Simulation summary

Crystal, Case, Theory, Remark, Result
"Ge(111), with one H on each top Ge atom", "reaction Ge-H* + ZnEt2 → Ge-ZnEt* + C2H6 (ligand exchange on a hydrogen-ended surface), surface cell area 1.25 nm²", RPBE//r²SCAN+rVV10, not checked against measurements, "activation barrier from the adsorbed state 1.05 eV; apparent barrier referenced to separated reactants 1.39 eV; barrier for the back reaction of the adsorbed products 2.18 eV; max(Ej − Ei) over all states i and later states j of the reaction path, including the desorbed state 1.39 eV"
OH-terminated α-cristobalite SiO2(101) with 4.9 OH nm⁻² as single silanols, "reaction O-SiH2(NMe2)* + H2O → O-SiH2(OH)* + HNMe2 (co-reactant's ligand exchange; following O-H* + SiH2(NMe2)2 → O-SiH2(NMe2)* + HNMe2; the grafted Si is bonded to one O of the surface), 1.63 nm² surface cell", HSE06-D3(BJ)//r²SCAN+rVV10, r2SCAN+rVV10 missed its lab check on barriers, "Ea (from the adsorbed state) 0.69 eV; E(TS) − E(separated reactants) -0.01 eV; transition-state energy relative to the adsorbed products 0.69 eV; overall barrier Eb (biggest climb from any state to a downstream state, up to and including desorption) 0.69 eV"
"NH2/NH-terminated β-Si3N4(0001) (6.0 NH2/nm², 6.0 NH/nm²)", "etch step (*N)2(*NH)Ti(NH2) + HF(g) → (*N)2(*NH)TiF + NH3(g) (HF replacing NH2; Ti in place of the reacting Si atom), 1.50 nm² supercell", rev-vdW-DF2//r²SCAN+rVV10, r2SCAN+rVV10 missed its lab check on barriers; a higher saddle may lie on the way; the saddle covers only a later part of the step, "activation energy relative to the start of the reaction path -0.01 eV; ΔE‡ measured from the separated reactants -1.29 eV; max(E_later − E_earlier) over all pairs of states on the reaction pathway, desorption included 0.22 eV"
hydrogen-passivated Si(100)-2×1 surface with one H bonded to each dimer Si atom, "reaction Si-H* + TaF5 → Si-TaF4* + HF (ligand exchange on a hydrogen-ended surface), 1.18 nm² surface cell", rev-vdW-DF2//r²SCAN+rVV10, not checked against measurements, "Ea (from the adsorbed state) 1.62 eV; E(TS) − E(separated reactants) 1.10 eV; transition-state energy relative to the adsorbed products 0.25 eV; overall barrier Eb (biggest climb from any state to a downstream state, up to and including desorption) 1.62 eV"